formula & space group & case & theory & result \\
\hline
ZrCoSi & Pnma & (001)-oriented surface, film thickness 17.6 Å & DFT (LDA) & density of states N(E) averaged over approximately E_F ± 0.2 eV 0.818 states/eV per atom \\
SrMg2PtGa & I4mm & (100) surface, 6.6 Å film & DFT-PBEsol & work function φ 3.42 eV \\